First-principles data

crystal & theory & remark & energy of reaction with all species adsorbed separately [eV] \\
\hline
the reaction cyclo[C(CH)CHCHCHCH]* → CHCHCHCHCCH* on Ir(100) & RPBE//rev-vdW-DF2 & not checked against measurements & -0.37 \\